| Compound | Case | Method | Remark | log10 of the site-normalized net reaction rate in s⁻¹ at 150 °C, with competing channels neglected | log10 of the site-normalized net reaction rate in s⁻¹ at 250 °C, with competing channels neglected | log10 of the site-normalized net reaction rate in s⁻¹ at 350 °C, with competing channels neglected | log10 of the site-normalized net reaction rate in s⁻¹ at 450 °C, with competing channels neglected |
|---|---|---|---|---|---|---|---|
| amorphous HfO2 with 6.7 F per nm² | reaction HfCp(NMe2)3 → Hf(C5H5)(NMe2)2* + NMe2* (HfCp(NMe2)3 = (cyclopentadienyl)tris(dimethylamido)hafnium), 1.19 nm² cell, gas at 10 Pa | transition-state theory on HSE06-D3(BJ)//r2SCAN+rVV10 | r2SCAN+rVV10 missed its lab check on sticking probabilities; a higher saddle may lie on the way; no saddle was found; one patch of a glass that a learned potential made; the product can fall back, so it assumes a further step that takes 1 s; the slab has a lower form | 4.1 | 4.1 | 3.1 | 0.4 |